Calculated properties

Crystal	Case	Theory	Remark	Result
bare Cu(100)	ordered monolayer of the sulfonic acid C6H6O3S (R-SO3H → RSO3* + ½ H2, R = phenyl), 4.51 molecules per nm², 2 per cell	optB88-vdW on rev-vdW-DF2 geometries	not checked against measurements	monolayer formation energy per molecule from the uncoated substrate and the vapor (negative values favorable) -1.91 eV
amorphous TiSi2O6 network	one CO molecule, at one cell's lowest site, centred 3.12 Å from the nearest atom of the undisturbed glass, closest contact C to Ti 2.44 Å	r2SCAN+rVV10	not checked against measurements; a learned potential made the glass	E_sol (vs. free gas, < 0 if bound) -0.56 eV; ZPE correction to E_sol 0.05 eV